According to HSE06, the Pt2SnBi (11-20) surface [P-6m2, no. 187] (6.4 Å thick film) has a computed band gap of 0.00 eV. At the HSE03 level, the BaMnFeAs2 (100) surface [I-4m2, no. 119] (3.9 Å thick film) shows a computed band gap of 0.00 eV. At the r²SCAN+D4 level, LuBiO4 [C2/c, no. 15] shows a computed band gap of 1.01 eV. At the HSE06 level, a thin (10-10)-oriented layer of Li3YAs2 (slab thickness of about 11 Å, surface indexed in the ordered cell) shows a computed band gap of 0.67 eV.